Calculations on Cs2SeI4 (I4/mmm) (+1.5% biaxial strain in the (001) plane) with HSE06 yield a computed smallest direct gap of 2.421 eV.

With HISS+SOC, we obtain for BeGaAlTe4 (I-4) a computed smallest direct gap of 2.364 eV.

With HSE06, we obtain for Sr3Ti2ZrO9 (P-3m1) (-2.4% biaxial strain in the (0001) plane) a computed smallest direct gap of 3.967 eV.

Calculations on GaAl5P5As (Cm) with rVV10 yield a computed smallest direct gap of 1.807 eV.

Calculations on V2MoO8 (Cmm2) (-0.75% uniaxial strain along [010]) with HSE12 yield a computed smallest direct gap of 3.104 eV.

Calculations on CdBeSe2 (I-42d) with LDA yield a computed smallest direct gap of 1.790 eV.

Calculations on ScInN2 (Pmmn) (-2% uniaxial strain along [001]) with OFR2 yield a computed smallest direct gap of 2.290 eV.

With HISS+SOC, we obtain for Cd4PbS3Te2 (R3m) (on the lattice of Cd4HgS3Te2) a computed smallest direct gap of 1.100 eV.

Calculations on rhombohedral BaTiO3 (R3m) (+1.5% uniaxial strain along [11-20]) with HSE06 yield a computed smallest direct gap of 4.291 eV. In the lab, unstrained BaTiO3 (tetragonal, P4mm) shows a smallest direct gap of 3.13 eV (single crystal, 298 K, from k^2 extrapolation, optical absorption edge).

Calculations on AgGaTe2 (I-42d) (-2.25% uniaxial strain along [110], other dimensions held) with evGW@r2SCAN yield a computed smallest direct gap of 1.406 eV. Experiment gives unstrained AgGaTe2 (chalcopyrite, I-42d) a band gap of 1.32 eV (298 K, direct).

Calculations on LaTeO3F (P-1) with HSE06 yield a computed smallest direct gap of 5.170 eV.

With PBEsol, we obtain for MgCdZn2O4 (R3m) a computed smallest direct gap of 0.509 eV.

Calculations on MgY2O4 (Cmcm) with PBEsol+U yield a computed smallest direct gap of 3.336 eV.

With HSE06, we obtain for InGa2Sb3 (I-4m2) (at 3 GPa) a computed smallest direct gap of 0.854 eV.

Calculations on In2TeS (Pmn21) (+2% uniaxial strain along [001], other dimensions held) with PBEsol (remark: doubtful: it relaxed to a cell whose proportions differ from the given one's by over 8%) yield a computed smallest direct gap of 1.038 eV.

With HSE06, we obtain for BeHgZnTe3 (Imm2) a computed smallest direct gap of 1.644 eV.